DFT results

formula; case; method; remark; result
hydroxylated α-cristobalite SiO₂(101) (single silanols, 4.9 OH/nm²); "Si atom (in C8H24GeO2SbSi2; bonded to 3 C and Sb; one of 2 alike) of the adsorbed product of the step O-Ge(OMe)3* + Sb(SiMe3)3 → O-Ge(OMe)2(Sb(SiMe3)2)* + SiMe3(OMe) (earlier: Ge(OMe)4 binds at O-H and loses OMe as MeOH), surface coverage 0.61 nm⁻²"; r2SCAN ΔSCF on r2SCAN+rVV10 geometries; "its lab check passed, but had no case like this; the product may have lower forms; less sure, as electrons probably drifted into a level that the hole pulls down"; "core-level Si 2p3/2 binding energy (from the vacuum level of the adsorbate-free surface, calibrated to one measured line) 105.86 eV; core-level Si 2p3/2 binding-energy shift (relative to the substrate's own line) -2.79 eV; final-state (screening) part of the Si 2p3/2 shift (relative to the substrate's own line) -1.13 eV"
SiO₂ on the basal planes of 4H-SiC; "interstitial C (charge +1; spin moment 1 μB; 6.8 Å into the 4H-SiC from the interface at the Si face (0001) of 4H-SiC; nearest its centre are C at 0.0 Å, C at 1.3 Å and Si at 1.8 Å) in a stack"; PBEsol on HSE06 geometries; "atoms' shifts narrowly missed their lab check; one small model of the interface"; "initial-state Si 2p binding-energy shift caused by the defect (mean over 2 atoms 3.1 Å from the defect's centre) 0.37 eV; initial-state C 1s binding-energy shift caused by the defect (mean over 3 atoms 3.1 Å from the defect's centre) 0.57 eV; initial-state C 1s binding-energy shift caused by the defect (one atom 3.2 Å from the defect's centre) 0.61 eV; initial-state Si 2p binding-energy shift caused by the defect (one atom 3.4 Å from the defect's centre) 0.41 eV"